DFT results

When an O atom (bonded to 3 In and 1 Ga; 3.26 Å from the defect) at interstitial H (charge +1; as a hydroxyl; nearest metals Zn at 2.3 Å, In at 2.7 Å, In at 2.7 Å, In at 2.8 Å and Zn at 3.0 Å) in non-crystalline InGaZnO4 formed by cooling at 3 kelvin per picosecond is calculated with HSE06 on r2SCAN geometries (remark: such values missed their lab check; a learned potential made the glass), the quadrupole coupling C_Q of ¹⁷O is -3.00 MHz.
When an O atom (bonded to 1 Ga and 2 Zn at 1.83 to 1.93 Å) in amorphous In-Ga-Zn-O (In:Ga:Zn = 2:1:1) (defect-free, quenched sample 3) is calculated with r2SCAN with semicore states (remark: such values missed their lab check; a learned potential made the glass), the quadrupole coupling C_Q of ¹⁷O is 4.89 MHz.
We ran LAK on r2SCAN geometries on an O atom (bonded to 3 In; to 4 In without the defect; 3.26 Å from the defect) at interstitial H (charge -1; as a hydroxyl; nearest metals In at 2.5 Å, In at 2.8 Å, In at 2.8 Å, Ga at 2.8 Å and Zn at 2.9 Å) in amorphous In-Ga-Zn oxide (In:Ga:Zn = 10:1:1) (remark: such values missed their lab check; a learned potential made the glass; it may ionize in a larger cell; metals trap two of the electrons, and in HSE06 such forms are almost never as stable as charge +1; includes a lasting rearrangement of the glass) and found that its quadrupole coupling C_Q of ¹⁷O is 2.08 MHz.
When an O atom (bonded to 3 In; 3.09 Å from the defect) at an O vacancy holding one H (charge +1; as H on metal; the missing O was bonded to 4 In; nearest metals In at 2.0 Å, In at 2.5 Å, In at 2.6 Å, In at 3.0 Å and In at 3.7 Å) in amorphous In2O3 is calculated with DFT (r2SCAN) (remark: such values missed their lab check; a learned potential made the glass), the quadrupole coupling C_Q of ¹⁷O is 4.63 MHz and the field-gradient asymmetry η is 0.65.
When an O atom (bonded to 3 In and 1 Ga at 1.85 to 2.25 Å) in amorphous In-Ga-Zn-O (In:Ga:Zn = 3:2:1) (defect-free, quenched sample 1) is calculated with r2SCAN with semicore states (remark: such values missed their lab check; a learned potential made the glass), the quadrupole coupling C_Q of ¹⁷O is -2.70 MHz.
We ran DFT (r2SCAN) on an O atom (bonded to 2 In, 1 Ga and 1 Zn; to 3 In and 1 Ga without the defect; 2.42 Å from the defect) at an O vacancy (charge +2; the missing O was bonded to 2 In and 2 Ga; nearest metals Ga at 2.2 Å, In at 2.3 Å, In at 2.5 Å, Ga at 2.8 Å and Zn at 3.3 Å) in amorphous In-Ga-Zn-O (In:Ga:Zn = 4:1:1) (remark: such values missed their lab check; a learned potential made the glass; includes a lasting rearrangement of the glass) and found that its quadrupole coupling C_Q of ¹⁷O is 2.60 MHz and its field-gradient asymmetry η is 0.40.
We ran r2SCAN with semicore states on an O atom (bonded to 1 In and 3 Zn at 1.97 to 2.13 Å) in amorphous In-Zn oxide (In:Zn = 1:5) (defect-free, quenched sample 1) (remark: such values missed their lab check; a learned potential made the glass) and found that its quadrupole coupling C_Q of ¹⁷O is -2.34 MHz.
We ran HSE06 on r2SCAN geometries on an O atom (bonded to 2 In and 1 Ga; 2.68 Å from the defect) at an O vacancy holding one H (charge -1; as H on metal; the missing O was bonded to 1 In, 1 Ga and 2 Zn; nearest metals Zn at 2.1 Å, In at 2.3 Å, Zn at 2.3 Å, Ga at 2.5 Å and Ga at 3.4 Å) in amorphous In-Ga-Zn-O (In:Ga:Zn = 1:1:2) (remark: such values missed their lab check; a learned potential made the glass; metals trap two of the electrons, and in HSE06 such forms are almost never as stable as charge +1; includes a lasting rearrangement of the glass) and found that its quadrupole coupling C_Q of ¹⁷O is -5.39 MHz.
We ran r2SCAN with semicore states on an O atom (bonded to 2 In, 1 Ga and 1 Zn at 1.84 to 2.28 Å) in amorphous In-Ga-Zn oxide (In:Ga:Zn = 5:1:3) (defect-free, quenched sample 1) (remark: such values missed their lab check; a learned potential made the glass) and found that its quadrupole coupling C_Q of ¹⁷O is 1.88 MHz.
When an O atom (bonded to 2 In and 1 Ga; 2.87 Å from the defect) at interstitial H (charge +1; as a hydroxyl; nearest metals Ga at 2.4 Å, In at 2.5 Å, Ga at 2.5 Å, Zn at 2.6 Å and Ga at 2.9 Å) in amorphous In-Ga-Zn-O (In:Ga:Zn = 2:2:1) is calculated with HSE06 on r2SCAN geometries (remark: such values missed their lab check; a learned potential made the glass), the quadrupole coupling C_Q of ¹⁷O is -3.72 MHz.
We ran LAK on r2SCAN geometries on an O atom (bonded to 2 Ga and 1 Zn; 2.65 Å from the defect) at interstitial H (charge -1; as a hydroxyl; nearest metals Ga at 2.5 Å, Zn at 2.6 Å, Zn at 2.6 Å, In at 2.6 Å and Zn at 2.7 Å) in amorphous In-Ga-Zn oxide (In:Ga:Zn = 1:1:4) (remark: such values missed their lab check; a learned potential made the glass; it may ionize in a larger cell; metals trap two of the electrons, and in HSE06 such forms are almost never as stable as charge +1) and found that its quadrupole coupling C_Q of ¹⁷O is 5.01 MHz.
We ran HSE06 on r2SCAN geometries on an O atom (bonded to 3 In and 1 Ga; 3.94 Å from the defect) at an O vacancy holding two H (charge +2; as one H on metal and a hydroxyl; the missing O was bonded to 1 In and 2 Ga; nearest metals In at 1.8 Å, Ga at 1.8 Å, Ga at 2.7 Å, Ga at 2.9 Å and Ga at 3.5 Å) in amorphous In-Ga-O with In:Ga = 3:1 (remark: such values missed their lab check; a learned potential made the glass) and found that its quadrupole coupling C_Q of ¹⁷O is -2.44 MHz.
We ran HSE06 on r2SCAN geometries on an O atom (bonded to 2 In, 1 Ga and 1 Zn; 3.33 Å from the defect) at an O vacancy (charge +2; the missing O was bonded to 1 In, 1 Ga and 2 Zn; nearest metals Zn at 2.6 Å, Zn at 2.9 Å, Ga at 3.1 Å, In at 3.1 Å and In at 3.4 Å) in amorphous In-Ga-Zn-O (In:Ga:Zn = 3:1:2) (remark: such values missed their lab check; a learned potential made the glass; includes a lasting rearrangement of the glass) and found that its quadrupole coupling C_Q of ¹⁷O is -2.45 MHz.
We ran HSE06 on r2SCAN geometries on an O atom (bonded to 1 In and 2 Ga; 3.84 Å from the defect) at an O vacancy holding two H (charge +2; as one H on metal and a hydroxyl; the missing O was bonded to 1 In and 2 Ga; nearest metals Ga at 1.6 Å, In at 2.1 Å, Ga at 2.7 Å, Ga at 3.0 Å and In at 3.2 Å) in amorphous In-Ga-O with In:Ga = 1:1 (remark: such values missed their lab check; a learned potential made the glass) and found that its quadrupole coupling C_Q of ¹⁷O is 5.03 MHz.
We ran DFT (r2SCAN) on an O atom (bonded to 1 In and 3 Zn at 1.93 to 2.20 Å) in amorphous In-Zn oxide (In:Zn = 1:3) (defect-free, quenched sample 4) (remark: such values missed their lab check; a learned potential made the glass) and found that its quadrupole coupling C_Q of ¹⁷O is 2.33 MHz and its field-gradient asymmetry η is 0.28.
We ran DFT (r2SCAN) on an O atom (bonded to 4 Zn; to 3 Zn without the defect; 3.45 Å from the defect) at an O vacancy (charge 0; the missing O was bonded to 2 In and 2 Zn; nearest metals In at 2.0 Å, In at 2.2 Å, Zn at 2.6 Å, Zn at 3.1 Å and In at 3.7 Å) in amorphous In-Ga-Zn oxide (In:Ga:Zn = 2:1:2) (remark: such values missed their lab check; a learned potential made the glass; it may ionize in a larger cell) and found that its quadrupole coupling C_Q of ¹⁷O is 4.02 MHz and its field-gradient asymmetry η is 0.50.
We ran r2SCAN with semicore states on an O atom (bonded to 2 In and 1 Ga at 1.84 to 2.13 Å) in amorphous In-Ga-O with In:Ga = 2:1 (defect-free, quenched sample 2) (remark: such values missed their lab check; a learned potential made the glass) and found that its quadrupole coupling C_Q of ¹⁷O is 3.73 MHz.
When an O atom (bonded to 3 In and 1 Zn; 3.17 Å from the defect) at interstitial H (charge +1; as a hydroxyl; nearest metals Zn at 2.4 Å, In at 2.5 Å, Zn at 2.6 Å, In at 2.6 Å and In at 2.7 Å) in amorphous In-Zn-O with In:Zn = 1:1 is calculated with HSE06 on r2SCAN geometries (remark: such values missed their lab check; a learned potential made the glass), the quadrupole coupling C_Q of ¹⁷O is -2.44 MHz.
When an O atom (bonded to 1 In, 1 Ga and 1 Zn at 1.80 to 2.12 Å) in amorphous In-Ga-Zn-O (In:Ga:Zn = 3:1:1) (defect-free, quenched sample 3) is calculated with LAK on r2SCAN geometries (remark: such values missed their lab check; a learned potential made the glass), the quadrupole coupling C_Q of ¹⁷O is 3.96 MHz.
We ran r2SCAN with semicore states on an O atom (bonded to 3 Ga at 1.84 to 1.91 Å) in amorphous Ga2O3 (a-Ga2O3) (defect-free, quenched sample 3) (remark: such values missed their lab check; a learned potential made the glass) and found that its quadrupole coupling C_Q of ¹⁷O is 6.60 MHz.
We ran HSE06 on r2SCAN geometries on an O atom (bonded to 3 Ga; 2.60 Å from the defect) at an O vacancy holding one H (charge -1; as H on metal; the missing O was bonded to 3 Ga; nearest metals Ga at 1.9 Å, Ga at 2.0 Å, Ga at 2.6 Å, Ga at 3.2 Å and Ga at 3.4 Å) in amorphous In-Ga-O with In:Ga = 1:5 (remark: such values missed their lab check; a learned potential made the glass; metals trap two of the electrons, and in HSE06 such forms are almost never as stable as charge +1) and found that its quadrupole coupling C_Q of ¹⁷O is 5.28 MHz.
When an O atom (bonded to 3 In; 3.93 Å from the defect) at interstitial H (charge -1; as a hydroxyl; nearest metals In at 2.3 Å, Zn at 2.5 Å, In at 2.6 Å, Zn at 2.8 Å and In at 2.9 Å) in amorphous In-Ga-Zn-O (In:Ga:Zn = 4:2:3) is calculated with DFT (r2SCAN) (remark: such values missed their lab check; a learned potential made the glass; metals trap two of the electrons, and in HSE06 such forms are almost never as stable as charge +1; includes a lasting rearrangement of the glass), the quadrupole coupling C_Q of ¹⁷O is 3.68 MHz and the field-gradient asymmetry η is 0.46.